Formula  Symmetry  System  measured  Functional  Remark  Result
LiCo2  P63/mmc  spins ferromagnetic  -  GGA-PBE  -  magnetic moment 1.0 μB per atom
Li4Ga4SSe7  P3m1  -  -  r2SCAN+D4  doubtful: it includes the strain energy of another functional's geometry  formation energy -0.7 eV per atom
Pt2Au2CdGe  P-6m2  -  -  MACE-MPA-0 (machine-learned potential)  -  shear modulus (Hill average) 10.63 GPa; Young's modulus (Hill average) 31.07 GPa; elastic constant C11 160.0 GPa; elastic constant C12 140.7 GPa; elastic constant C13 105.5 GPa; elastic constant C33 192.7 GPa
delta′-niobium mononitride  -  -  NbN (phase not stated): formation enthalpy -246.86 kJ/mol, or -1.2793 eV/atom (298 K)  GGA-PBE  -  formation energy -1.0 eV per atom
L10 AuAg  P4/mmm  -3% uniaxial strain along [100]  -  MACE-MPA-0 (machine-learned potential)  without LO-TO splitting  highest zone-center phonon 139 cm⁻¹
GaAl3S4  I-42m  at 2.5 GPa  -  rev-vdW-DF2  -  volume 20 Å³ per atom
Ta2V2TiC5  I4/mmm  -  -  r²SCAN  -  density 9.311 g/cm³; mean distance to the nearest neighbour 2.100 Å; lattice constant a 3.074 Å; lattice constant c 21.58 Å; mean distance from the V site to its 6 nearest neighbours 2.159 Å
LaLuNb2O8  C2  -  -  r²SCAN  doubtful  electron effective mass 1.45 electron masses